Computed values

* a free-standing (111) film of 3 cation layers cut from cubic (Fm-3m) ZrO2, bare, held to its symmetry: one-shot HSE06 on r2SCAN+rVV10 orbitals and geometries (remark: not checked against measurements; keeps its phase only while its symmetry is held; the k-mesh can miss a band edge) mean IE of the two faces 7.91 eV, E_vac − E_CBM averaged over both faces 2.55 eV, calculated band gap (counting any surface states) 5.4 eV
* free-standing Hf0.5Zr0.5O2 slab (parent phase: monoclinic P21/c, orientation: (001), cation layers: 2), alternating Hf and Zr planes, bare surfaces: r2SCAN+rVV10 (remark: not checked against measurements; it may have no barrier to the lower form; only metastable; the k-mesh can miss a band edge) depth of the valence band maximum below the higher of the two surface vacuum levels 7.22 eV, lower of the two faces' vacuum levels minus the valence band edge energy 7.13 eV, electron affinity Eea of the termination with the higher vacuum energy 3.39 eV, EA (lower-vacuum-level face) 3.30 eV, calculated band gap (counting any surface states) 3.8 eV
* free-standing HfO2 slab (parent phase: monoclinic P21/c, orientation: (111), cation layers: 5), each surface carrying 1 added HF per 49 Å²: one-shot HSE06 on r2SCAN+rVV10 orbitals and geometries (remark: not checked against measurements; sensitive to the arrangement of H; the k-mesh can miss a band edge) mean IE of the two faces 8.39 eV, E_vac − E_CBM averaged over both faces 2.52 eV, calculated band gap (counting any surface states) 5.9 eV